Crystal & System & Functional & Remark & ΔE of ligand uptake [eV] \\
\hline
SnO$_2$ (rutile, P4₂/mnm, clean (110) surface) & reaction Sn* + Htfac(g) → Sn(tfac)* + H* (on O) (tfac = trifluoroacetylacetonate) at a top Sn atom (originally bonded to 5 O), simulation cell with a 1.29 nm² cross-section parallel to the surface & ωB97M-V//r2SCAN+rVV10 & not checked against measurements; sensitive to the slab's thickness & -3.41 \\
fluorinated bixbyite In2O3(111), with 3.4 F per nm² & reaction In(C2H5)* + F* + C2H6(g) → In(C2H5)2* + HF(g) at a top In atom (originally bonded to 3 O and 3 F), 1.78 nm² cell & rev-vdW-DF2//r2SCAN+rVV10 & not checked against measurements; a state may be metastable & 2.88 \\
bare α-Al2O3(0001) & reaction Al* + Hacnac(g) → Al(acnac)* + H* (on O) (acnac = 4-iminopent-2-en-2-olate) at a top Al atom (originally bonded to 3 O), 1.37 nm² cell & r2SCAN+rVV10 & not checked against measurements & -3.13 \\
MgCl2(10-14) & reaction Mg* + CO(g) → Mg(CO)* at a top Mg atom (originally bonded to 5 Cl), 1.56 nm² cell & RPBE//r2SCAN+rVV10 & not checked against measurements & -0.13 \\
adsorbate-free m-HfO$_2$($\bar{1}$11) & reaction Hf(hfac)* + Hhfac(g) → Hf(hfac)2* + H* (on O) at a top Hf atom (originally bonded to 6 O), simulation cell with a 1.31 nm² cross-section parallel to the surface & r2SCAN+rVV10 & not checked against measurements; a state may be metastable & -2.45 \\
chlorinated monoclinic HfO2(-111), with 9.2 Cl per nm² & reaction Hf* + Cl* + Htfac(g) → Hf(tfac)* + HCl(g) (tfac = trifluoroacetylacetonate) at a top Hf atom (originally bonded to 4 O and 3 Cl), 1.31 nm² cell & rev-vdW-DF2//r2SCAN+rVV10 & not checked against measurements; includes the strain of a crowded layer; may include a rearrangement of the surface & -1.15 \\
(01$\bar{1}$2) GaF$_3$ with one additional GaF$_3$ unit & reaction Ga(acac)* + F* + Hacac(g) → Ga(acac)2* + HF(g) at the added Ga atom (originally bonded to 6 F), simulation cell with a 2.01 nm² cross-section parallel to the surface & HSE06-D3(BJ)//r2SCAN+rVV10 & not checked against measurements; a state may be metastable & -0.97 \\
SnF$_4$(001) & reaction SnCl* + F* + HCl(g) → SnCl2* + HF(g) at a top Sn atom (originally bonded to 6 F), simulation cell with a 1.65 nm² cross-section parallel to the surface & RPBE//r2SCAN+rVV10 & not checked against measurements; a state may be metastable & 0.40 \\
amorphous HfF$_4$ & reaction Hf(CH3)3* + F* + Al(CH3)3(g) → Hf(CH3)4* + AlF(CH3)2(g) at a top Hf atom (originally bonded to 6 F), simulation cell with a 1.39 nm² cross-section parallel to the surface & HSE06-D3(BJ)//r2SCAN+rVV10 & not checked against measurements; one site of one small amorphous model & 0.95 \\
LaF$_3$(0001) & reaction La* + NH3(g) → La(NH3)* at a top La atom (originally bonded to 9 F), simulation cell with a 1.33 nm² cross-section parallel to the surface & r2SCAN+rVV10 & not checked against measurements & -0.94 \\
HfF$_4$(100) & reaction HfBr* + F* + SiBr4(g) → HfBr2* + SiFBr3(g) at a top Hf atom (originally bonded to 6 F), simulation cell with a 1.52 nm² cross-section parallel to the surface & ωB97M-V//r2SCAN+rVV10 & not checked against measurements; a state may be metastable & -0.20 \\
bare wurtzite ZnO(10-10) & reaction ZnCl2* + NMe3(g) → ZnCl2(NMe3)* at a top Zn atom (originally bonded to 3 O), 1.34 nm² cell & ωB97M-V//r2SCAN+rVV10 & not checked against measurements; a state may be metastable & -1.27 \\
ZrF$_4$(100) in the β phase & reaction Zr* + F* + SiBr4(g) → ZrBr* + SiFBr3(g) at a top Zr atom (originally bonded to 6 F), simulation cell with a 1.54 nm² cross-section parallel to the surface & HSE06-D3(BJ)//r2SCAN+rVV10 & not checked against measurements & -0.27 \\
hexagonal La$_2$O$_3$(0001) with no adsorbed species & reaction La* + Hacac(g) → La(acac)* + H* (on O) at a top La atom (originally bonded to 6 O), simulation cell with a 1.20 nm² cross-section parallel to the surface & RPBE//r2SCAN+rVV10 & not checked against measurements & -0.34 \\
Y$_2$O$_3$ (bixbyite), (111) surface, no adsorbates & reaction Y(acac)* + Hacac(g) → Y(acac)2* + H* (on O) at a top Y atom (originally bonded to 5 O), simulation cell with a 1.94 nm² cross-section parallel to the surface & rev-vdW-DF2//r2SCAN+rVV10 & not checked against measurements; a state may be metastable & -1.70 \\
α-AlF$_3$(11$\bar{2}$0) slab & reaction Al* + F* + HNMe2(g) → Al(NMe2)* + HF(g) at a top Al atom (originally bonded to 5 F), simulation cell with a 1.39 nm² cross-section parallel to the surface & ωB97M-V//r2SCAN+rVV10 & not checked against measurements & 0.60 \\
bare (100) facet of MgO & reaction MgCl2(PMe3)* + PMe3(g) → MgCl2(PMe3)2* at a top Mg atom (originally bonded to 5 O), simulation cell with a 1.41 nm² cross-section parallel to the surface & RPBE//r2SCAN+rVV10 & not checked against measurements; a state may be metastable & 0.32 \\
fluorinated monoclinic ZrO2(-111), with 18.0 F per nm² & reaction Zr* + F* + H2(g) → ZrH* + HF(g) at a top Zr atom (originally bonded to already come out onto the surface, 6.4 Å from its site, and has 6 F), in a rebuilt form of the surface, 1.33 nm² cell & ωB97M-V//r2SCAN+rVV10 & not checked against measurements; includes a rearrangement of the surface; the surface has many rebuilt forms, and lower ones may exist; the surface is metastable, as it has a lower form & 2.04 \\
LaCl$_3$(10$\bar{1}$0) & reaction La(acac)2* + Cl* + Hacac(g) → La(acac)3* + HCl(g) at a top La atom (originally bonded to 8 Cl), simulation cell with a 1.96 nm² cross-section parallel to the surface & r2SCAN+rVV10 & not checked against measurements & 0.24 \\
MgF2(110) & reaction Mg* + NH3(g) → Mg(NH3)* at a top Mg atom (originally bonded to 5 F), 1.58 nm² cell & r2SCAN+rVV10 & not checked against measurements & -1.41 \\
fluorinated β-Ga$_2$O$_3$ (010) surface with an F coverage of 11.6 nm⁻² & reaction Ga* + TMEDA(g) → Ga(TMEDA)* (TMEDA = tetramethylethylenediamine) at a top Ga atom (originally bonded to 3 F and 2 O), simulation cell with a 1.37 nm² cross-section parallel to the surface & r2SCAN+rVV10 & not checked against measurements; the surface is metastable, as it has a lower form & -2.86 \\
NiCl2(10-14) & reaction Ni* + en(g) → Ni(en)* (en = ethylenediamine) at a top Ni atom (originally bonded to 5 Cl), 1.44 nm² cell & rev-vdW-DF2//r2SCAN+rVV10 & not checked against measurements & -1.99 \\
CuCl$_2$(001) & reaction Cu(py)* + pyridine(g) → Cu(py)2* (py = pyridine) at a top Cu atom (originally bonded to 4 Cl), simulation cell with a 1.67 nm² cross-section parallel to the surface & HSE06-D3(BJ)//r2SCAN+rVV10 & not checked against measurements; a lower magnetic state may exist; a state may be metastable; its electronic state is in doubt & -0.78 \\
fluorinated anatase TiO$_2$(101) at an F density of 10.3 per nm² & reaction Ti(hfac)2* + F* + Hhfac(g) → Ti(hfac)3* + HF(g) at a top Ti atom (originally bonded to 4 O and 2 F), simulation cell with a 1.16 nm² cross-section parallel to the surface & HSE06-D3(BJ)//r2SCAN+rVV10 & not checked against measurements; a state may be metastable; crowded by its periodic images; the last uptake includes an O atom's return to its site & 0.49 \\